First-principles data

r2SCAN+U predicts that a random solid solution of YP0.25Cr0.75O4 (I4_122, tetragonal) has a formation energy of -2.94 eV per atom.
HSE06 hybrid DFT predicts that Mg on Al's site in MgAl2TiO6 (R3) (site 3a at 0 0 0.71) (remark: further charges may be stable) has a transition level above valence band (0/-1) of 0.74 eV and a transition level below conduction band (0/-1) of 4.50 eV.